Simulation summary

crystal, case, method, remark, oxygen-17 quadrupolar coupling C_Q [MHz], asymmetry parameter η of the electric field gradient tensor
amorphous InGaZnO4 of low density (4.75 g/cm³), "O atom (of a hydroxyl; neighbours Zn at 2.02 Å (which has 4 O), In at 2.09 Å (5 O); H at 0.982 Å; 0.98 Å from the defect) at interstitial H (charge -1; as a hydroxyl; nearest metals Zn at 2.4 Å, In at 2.6 Å, In at 2.6 Å, In at 2.9 Å and Zn at 3.2 Å)", LAK on r²SCAN geometries, "such values missed their lab check; a learned potential made the glass; it may ionize in a larger cell; metals trap two of the electrons, and in HSE06 such forms are almost never as stable as charge +1", -5.75, 0.71